Within SevenNet-0 (machine-learned potential), K2Ba2GaBO6 in Cm (remark: doubtful: the cell and its end members may not have kept one structure) is found to have a ΔH_mix relative to KBaBO3 (C2/m) and KBaGaO3 (C2/m) of 25.29 meV atom⁻¹.